DFT results

With r²SCAN, we obtain for beta-quartz GeO2 (space group P6222) (remark: doubtful: it includes the strain energy of another functional's geometry) a total energy with respect to the P3221 structure of 84.19 meV atom⁻¹.

With LDA, we obtain for elemental selenium (Se) (space group R-3) (remark: doubtful: it includes the strain energy of another functional's geometry) a total energy with respect to the P3221 structure of 43.43 meV atom⁻¹.

With LDA, we obtain for trigonal tellurium a total energy with respect to the P3221 structure of 0.01 meV atom⁻¹.

Calculations on AlBiO4 (space group P3_121) with GGA-PBE (remark: doubtful: it includes the strain energy of another functional's geometry) yield a total energy with respect to the P3221 structure of 0.01 meV atom⁻¹.